1. substitutional copper (Cu_Ga) near the interface in an amorphous Al₂O₃-on-InGaZnO₄ stack, both layers amorphous, d = 0.5 Å from interface 2 into a-InGaZnO₄, local coordination 5 × O: HSE (remark: one site in one model; this method missed its lab check) isotropic Cu-63 hyperfine coupling constant of the atom with the largest spin density, charge state -1 -290.3 MHz